DFT results

[band alignment (HSE06, as a correction to r²SCAN)] NdSm2Ta3O12 [C2/c], (010) surface, against: SiC (remark: 4f levels left out): conduction-band discontinuity ΔE_C relative to cubic SiC at the HSE06 level = 1.73 eV, HSE06 hole injection barrier from cubic SiC = 1.71 eV, HSE06 limiting barrier height for carriers from cubic SiC at the most stable facet = 1.71 eV
[band alignment (HSE06, as a correction to r²SCAN)] TaHfLaO6(0001) [P312], against: SiC (remark: about 2.2 eV less on a face of like energy): conduction-band discontinuity ΔE_C relative to cubic SiC at the HSE06 level = 4.41 eV
[band alignment (HSE06, as a correction to r²SCAN)] LaScB2O6(01-12) [R-3], against: SiC: conduction-band discontinuity ΔE_C relative to cubic SiC at the HSE06 level = 2.32 eV, HSE06 hole injection barrier from cubic SiC = 2.12 eV, HSE06 limiting barrier height for carriers from cubic SiC at the most stable facet = 2.12 eV
[band alignment (HSE06, as a correction to r²SCAN)] strontium iodate(1 1 1) [Pa-3], against: SiC (remark: about 2.1 eV more on a face of like energy): conduction-band discontinuity ΔE_C relative to cubic SiC at the HSE06 level = 2.31 eV
[band alignment (HSE06, as a correction to r²SCAN)] H-type lanthanum pyrosilicate(0 0 1) [P-1], against: SiC: conduction-band discontinuity ΔE_C relative to cubic SiC at the HSE06 level = 3.41 eV, HSE06 hole injection barrier from cubic SiC = 0.94 eV, HSE06 limiting barrier height for carriers from cubic SiC at the most stable facet = 0.94 eV
[band alignment (HSE06, as a correction to r²SCAN)] fergusonite gadolinium orthotantalate(1 1 0) [C2/c], against: SiC: conduction-band discontinuity ΔE_C relative to cubic SiC at the HSE06 level = 3.84 eV, HSE06 hole injection barrier from cubic SiC = -0.36 eV, min(CBO, VBO) relative to cubic SiC (HSE06) = -0.36 eV
[band alignment (HSE06, as a correction to r²SCAN)] gallium orthoniobate(0 0 1) [C2/m]: conduction-band discontinuity ΔE_C relative to cubic SiC at the HSE06 level = 1.35 eV, HSE06 hole injection barrier from cubic SiC = 1.64 eV, HSE06 limiting barrier height for carriers from cubic SiC at the most stable facet = 1.35 eV
[band alignment (HSE06, as a correction to r²SCAN)] Nd3GdAl4O12 [Pm], (121) surface (remark: 4f levels left out): conduction-band discontinuity ΔE_C relative to cubic SiC at the HSE06 level = 2.14 eV, HSE06 hole injection barrier from cubic SiC = 1.23 eV, HSE06 limiting barrier height for carriers from cubic SiC at the most stable facet = 1.23 eV